DFT results

## Ca8In3 (P-1)
r²SCAN+rVV10 results
shear modulus μ: 20 GPa
tensile modulus: 49 GPa

## Ti2Ta3Mo4 (I4/mmm)
r²SCAN results
shear modulus μ: 28 GPa
tensile modulus: 81 GPa

## CrPd8 (I4/mmm)
r²SCAN results
shear modulus μ: 46 GPa
tensile modulus: 127 GPa

## Zn8NiTa15N32 (C2)
r²SCAN results
shear modulus μ: 90 GPa
tensile modulus: 234 GPa

## CaPt3Si2 (C2/m)
r²SCAN results
shear modulus μ: 51 GPa
tensile modulus: 137 GPa

## LiIr2Zn4 (I4/mmm)
r²SCAN results
shear modulus μ: 56 GPa
tensile modulus: 148 GPa

## BaICl (P4/nmm)
r²SCAN+rVV10 results
shear modulus μ: 14 GPa
tensile modulus: 37 GPa

## Cu8Hg3RhSi4Te8Se8 (C2)
r²SCAN+rVV10 results
shear modulus μ: 23 GPa
tensile modulus: 61 GPa

## PrCo2Ge2 (I4/mmm)
r²SCAN results
shear modulus μ: 71 GPa
tensile modulus: 175 GPa

## LiHfSe2 (P-3m1)
r²SCAN results
shear modulus μ: 40 GPa
tensile modulus: 97 GPa

## ZrTi2O6 (Pbcn)
r²SCAN results
shear modulus μ: 88 GPa
tensile modulus: 231 GPa

## TaNb8 (I4/mmm)
GGA-PBEsol results
shear modulus μ: 33 GPa
tensile modulus: 94 GPa